r²SCAN molecular dynamics predicts that the recoil ejection of CuBr from the surface of Br/Cu(111) at a coverage of 4.6 atoms/nm² (kick along the outward normal to the group CuBr as a whole with ligands that it shared with its neighbours, which has 9 Cu-Cu and 2 Br-Cu bonds to the surface and whose Cu lies 2.02 Å below the highest atom, 0.66 nm² cell at 0 K, one trajectory after a recoil of 5.127 eV) has a mag. moment on the CuBr (atomic spheres, 234.66 fs) of 0.00 μB and a mag. moment on the CuBr (atomic spheres, 342.28 fs) of 0.00 μB.